First-principles data

crystal, symmetry, system, method, remark, result
Ta6CN2, P312, +2.4% uniaxial strain along [0001], DFT (PBEsol), -, density of states within about 0.2 eV of the Fermi level 0.297 states/eV per atom
HfCdRb₂Se₄, P6̄m2, "biaxial ε∥ = +1.5%, (0001) plane", optB88-vdW, doubtful, density of states within about 0.2 eV of the Fermi level 0.581 states/eV per atom
Nb₂Te₃Se, -, "two-dimensional structure, in the Hf₂Te₃Se lattice", r2SCAN meta-GGA, -, density of states within about 0.2 eV of the Fermi level 0.973 states/eV per atom
GaInNSb, R3m, +2.4% biaxial (101̄0) strain at constant perpendicular cell length, DFT (PBE), -, "density of states within about 0.2 eV of the Fermi level 0.263 states/eV per atom; mean in-plane stress, positive in tension 2.913 GPa"
VTaZrTi, Pmm2, -, DFT (PBE), -, density of states within about 0.2 eV of the Fermi level 1.459 states/eV per atom; mean Fermi velocity 2.924 10⁵ m/s
Ga₂S₂Se, P3̄m1, P = 4 GPa, RPBE, -, density of states within about 0.2 eV of the Fermi level 0.405 states/eV per atom
Sb, P6₃/mmc, -, r2SCAN meta-GGA, -, density of states within about 0.2 eV of the Fermi level 0.654 states/eV per atom; mean Fermi velocity 11.38 10⁵ m/s
ZnCu, R3̄m, "biaxial ε∥ = +2.25%, (0001) plane", DFT (PBEsol), -, "density of states within about 0.2 eV of the Fermi level 0.281 states/eV per atom; mean in-plane stress, positive in tension 5.150 GPa"